DFT (r2SCAN) gives a Si vacancy with added 3 H near the interface of nitrided SiO2 on 4H-SiC(11-20) (d = 2.2 Å into 4H-SiC from interface 1) (remark: one site in one model; the same calculation in HSE06 missed its lab check) a defect level (0/-1) above E$_{V}$ of 4H-SiC of 1.24 eV.